Calculated properties

Q: What does r²SCAN + a Boltzmann size-effect model give for ε-Cu₃Sn (Pmmn) ((110) top surface, current along [001], single crystal with fully diffuse surfaces, with the a axis shorter than b) (remark: not checked against measurements; its bulk resistivity comes from a calculation that missed its lab check)?
A: The film resistivity ρ at t = 5 nm, T = 295 K is 16.9 μΩ-cm, the film resistivity ρ at t = 10 nm, T = 295 K is 12.1 μΩ-cm and the film resistivity ρ at t = 20 nm, T = 295 K is 9.48 μΩ-cm.

Q: What does HSE06 ΔSCF on r²SCAN+rVV10 geometries give for a surface Hf atom (bonded to 6 O, and to O of the adsorbate; 1.6 Å below the adsorbate-free surface's top heavy atom; one of 2 alike) beside the adsorbed product of the step O-MoO2Cl* + H2O → O-MoO2(OH)* + HCl (earlier: MoO2Cl2 binds at O-H and loses Cl as HCl) on hydroxyl-covered monoclinic HfO₂(1̄11) with OH densities of 2.3 nm⁻² (terminal) and 2.3 nm⁻² (bridging) (coverage 0.76 per nm²) (remark: its lab check passed, but had no case like this; the product may have lower forms; less sure for a transition metal in a compound)?
A: The ΔBE(Hf 4f7/2) vs. the substrate peak is 0.16 eV.

Q: What does rev-vdW-DF2//r²SCAN+rVV10 give for the reaction Cl(g) → Cl(surface) on Cl-adsorbed Ni(111) (θ = 4.8 Cl/nm², initially adsorbate-free surface) (0.62 nm² cell) (remark: r2SCAN+rVV10 missed its lab check; its electronic state is in doubt)?
A: The average reaction energy from zero to this coverage is -3.60 eV.

Q: What does LAK + Boltzmann transport with a constant mean free path give for 1T-Nb₂CS₂ (r2SCAN structure) (remark: not checked against measurements; without dispersion, so weakly bound layers or chains may lie too far apart)?
A: The transverse Lorentz-force magnetoresistance Δρ/ρ (mean over three axes, B × MFP = 100 T nm) is 1.6 %, the transverse Lorentz-force magnetoresistance Δρ/ρ (mean over three axes, B × MFP = 1000 T nm) is 56 %, the orbital Δρ/ρ (B ∥ I, three-axis average, Bℓ = 100 T nm) is 1.2 % and the orbital Δρ/ρ (B ∥ I, three-axis average, Bℓ = 1000 T nm) is 18 %.

Task: estimate the TASK on r²SCAN+rVV10 geometries result for a short-circuited capacitor of (001)-oriented monoclinic ZrO₂ (space group P21/c) with (110)-oriented tungsten electrodes (8 cation planes thick, clamped to the polar phase's lattice, twofold axis a along the polar phase's long axis, bcc W strained to fit the film, abrupt single-domain model) (remark: not checked against measurements).
Answer: abs(Ez) in the film 0.0 MV/cm

Q: What does scalar-relativistic LDA give for an isolated pair of neutral Zn and Xe atoms (lowest electronic state found, spin-unrestricted) (remark: unlike r2SCAN's)?
A: The N↑ − N↓ at 0.4 Å separation is 0.00, the N↑ − N↓ at 0.6 Å separation is 2 and the N↑ − N↓ at 0.7 Å separation is 0.00.

Q: What does B2GP-PLYP-D3(BJ)//ωB97X-D3(BJ) give for gaseous HfCl2(NH2)2 (name: diamidodichlorohafnium) (remark: not checked against measurements)?
A: The ionization energy without geometry relaxation is 9.88 eV, the first adiabatic ionization energy is 9.17 eV, the adiabatic electron affinity is 0.17 eV and the vertical detachment energy (VDE) of the anion is 1.68 eV.

Q: What does harmonic transition-state theory on RPBE//rev-vdW-DF2 give for the reaction CoCp(CO)2* + O* → Co(cyclo[CCHCHCHCH])(CO)2* + OH* on Co(0001)?
A: The log10 of the forward rate coefficient in s⁻¹ per surface site at 200 °C, for unit coverages of the reactants is -0.7, the log10 of the forward rate coefficient in s⁻¹ per surface site at 300 °C, for unit coverages of the reactants is 1.7, the log10 of the forward rate coefficient in s⁻¹ per surface site at 400 °C, for unit coverages of the reactants is 3.4 and the log10 of the backward rate constant in site⁻¹ s⁻¹ at 300 °C and unit coverages is 6.8.

Task: estimate the r²SCAN+rVV10 result for the etch step (*Si)2SiF2 + HF(g) + H2O(g) → (*Si)SiF3 + *SiH + H2O(g) (HF breaking the Si-Si back bond, with H2O as the proton's relay; once the site has reacted with 1 HF) on Si(111) with one H bonded to every outermost Si atom (1.15 nm² cell) (remark: this method missed its lab check on barriers; a lower path may exist).
Answer: intrinsic activation energy (relative to the adsorbed reactant) 1.31 eV, energy of the TS referenced to the separated reactants 0.53 eV and reverse activation energy from the adsorbed products 2.00 eV

Q: What does r²SCAN+rVV10 give for a freestanding anatase (I41/amd) TiO₂ (001) slab with 6 cation layers (2×2 cell, with 2 × (O added as a peroxide) on each face per 57 Å² cell) (remark: not checked against measurements)?
A: The cation layer 1–2 spacing (surface layer = 1, avg. of both sides) is 2.360 Å, the cation layer 2–3 spacing (surface layer = 1, avg. of both sides) is 2.388 Å and the cation layer 3–4 spacing (surface layer = 1, avg. of both sides) is 2.381 Å.

Q: What does RPBE give for strontium titanium oxide (SrTiO₃) (Pm3̄m) (cubic perovskite structure, in tension along [111], other stresses relaxed) (remark: in r2SCAN the structure is unstable, or nearly so, even before it's strained)?
A: The true stress at 1% tensile strain is 2.54 GPa, the true stress at 2.5% tensile strain is 6.18 GPa, the true stress at 5% tensile strain is 11.9 GPa, the true stress at 7.5% tensile strain is 17.0 GPa, the true stress at 10% tensile strain is 21.8 GPa and the true stress at 12.5% tensile strain is 26.0 GPa.

Q: What does HISS give for a Si dangling bond (backed by three Si, a model of the Pb1 centre) with N in place of the Si near the interface of Si₄O₅N₂ on (001) silicon (1.1 Å into the Si from interface 2) (remark: one site in one model; shallow levels aren't counted)?
A: The single stable charge state over the full range of EF in the Si gap is 0.00 e.

Task: estimate the ωB97M-V//ωB97X-D3(BJ) result for the gas-phase dissociation IrMeF3⁺ → IrF3 + CH3⁺ (remark: not checked against measurements).
Answer: 0 K dissociation energy 2.20 eV

Task: estimate the CCSD(T)//ωB97X-D3(BJ) result for gaseous SnH2(OMe)2 (name: dihydridodimethoxotin) (remark: not checked against measurements).
Answer: ionization energy without geometry relaxation 10.10 eV, first adiabatic ionization energy 9.31 eV, adiabatic electron affinity 0.34 eV and vertical detachment energy (VDE) of the anion 2.09 eV

Q: What does RPBE//rev-vdW-DF2 give for SiO* on Al-terminated Al₃Ti(110) (remark: the same calculation in rev-vdW-DF2 missed its lab check; some starts fell apart, so it may be short-lived)?
A: The E_ads (negative if bound) is -1.88 eV and the ΔEf (vs. H₂O(g), SiH₄(g), H₂(g)) is -0.53 eV.

Task: estimate the DFT (LDA) result for tetragonal (P42/nmc) ZrO2 with Ga on 6.25% of the cation sites and compensating vacancies on 1.56% of the O sites (clamped to the polar phase's (111) plane at -1% biaxial strain, in its own lowest orientation, one quasi-random Zr30Ga2O63 cell) (remark: the same calculation in r2SCAN+rVV10 missed its lab check; functionals disagree widely).
Answer: direction-averaged clamped-strain static permittivity 36.4, static permittivity normal to the film at fixed strain, with its fourfold axis at about 55° to the film's normal 41.0, lowest principal low-frequency permittivity at constant strain, electronic plus ionic 21.0, middle eigenvalue of the static dielectric tensor at fixed strain 38.1 and maximum principal static dielectric constant, strain-clamped 50.1

Task: estimate the optB88-vdW//rev-vdW-DF2 result for SiH₃OH* → SiH₃* + OH* on Si-terminated Mo₅Si₃(110) (remark: not checked against measurements).
Answer: reaction energy E_rxn, non-interacting separate adsorbates -0.39 eV

Task: estimate the LAK on r²SCAN geometries result for a Ga atom (bonded to 4 O; 3.31 Å from the defect) at an O vacancy holding one H (charge -1; as H on metal; the missing O was bonded to 3 Ga; nearest metals Ga at 1.9 Å, Ga at 1.9 Å, Ga at 2.3 Å, Zn at 3.2 Å and Ga at 3.3 Å) in gallium zinc oxide (amorphous, 2 Ga per 1 Zn) (remark: such values missed their lab check; a learned potential made the glass; metals trap two of the electrons, and in HSE06 such forms are almost never as stable as charge +1).
Answer: quadrupole interaction constant C_Q of the ⁷¹Ga nucleus -13.1 MHz

Task: estimate the DFT-r2SCAN result for an O atom (bonded to 1 Ga and 2 Zn; 3.70 Å from the defect) at an O vacancy holding two H (charge +2; as one H on metal and a hydroxyl; the missing O was bonded to 1 In, 1 Ga and 2 Zn; nearest metals Ga at 1.9 Å, Zn at 2.0 Å, Zn at 2.2 Å, In at 3.1 Å and Ga at 3.5 Å) in amorphous 1:3:6 indium-gallium-zinc oxide (remark: not checked against measurements; a learned potential made the glass; without the cell's charged background, about 0.2 eV higher per unit of positive charge; with the core hole its sign may differ).
Answer: O 1s BE shift (initial state only) vs. mean O BE of the defect-free film 0.65 eV and O 1s binding energy shift in the initial-state approximation, relative to the same atom without the defect 0.31 eV

Task: estimate the LC-ωPBE-D3(BJ)/SMD//B3LYP-D4 result for Si–Ge bond cleavage in Si(GeH₃)₂(OH)-GeH₃ (a cluster model of SiGe) by F⁻ in aqueous solution (3 further explicit waters, etchant at 1 mol/L, associative path) (remark: this method missed its lab check; the change with temperature is unreliable; ωB97M-V's barriers for Ge and SiGe are far above those from measured etch rates).
Answer: base-10 logarithm of the per-bond Eyring rate in s⁻¹ at 80 °C and an etchant concentration of 1 mol L⁻¹ 0.5

Q: What does r²SCAN with semicore states give for an O atom (bonded to 3 In and 1 Ga at 1.93 to 2.43 Å) in underdense amorphous InGaZnO₄ of density 5.53 g/cm³ (defect-free, quenched sample 4) (remark: such values missed their lab check; a learned potential made the glass)?
A: The ¹⁷O NMR quadrupolar coupling parameter C_Q is 2.81 MHz.

Q: What does harmonic transition-state theory on RPBE//rev-vdW-DF2 give for Ta(HCl)NCl₂(ads) → TaNCl₂(ads) + HCl(ads) on ε-TaN(101̄1) (N termination) (remark: freeing the products takes more than this barrier; no saddle was found on the path; a reactant or product has no intact minimum)?
A: The log10(k1/s⁻¹), forward step, T = 200 °C is 12.8, the log10(k1/s⁻¹), forward step, T = 300 °C is 12.9 and the log10(k1/s⁻¹), forward step, T = 400 °C is 13.0.

Q: What does DFT-HSE06 give for N at an interstitial site in tungstic oxide (WO₃) (P2₁/c) (remark: a lower state may be missing; the host's gap is unsure; this method missed its lab check)?
A: The transition level ε(+/3+) measured from the VBM is 2.23 eV, the transition level ε(+/3+) measured down from the CBM is 0.87 eV, the transition level ε(0/+) measured from the VBM is 2.52 eV and the transition level ε(0/+) measured down from the CBM is 0.58 eV.

Task: estimate the r²SCAN+rVV10 result for a free-standing (-111) film of 5 cation layers cut from monoclinic (P21/c) ZrO2 (with 1 HCl taken up on each face per 44 Å² cell) (remark: not checked against measurements).
Answer: mean d(M–OH) for surface OH bonded to 2 cations 2.17 Å and average net charge from Bader analysis of surface OH attached to 2 metal centers -0.69 e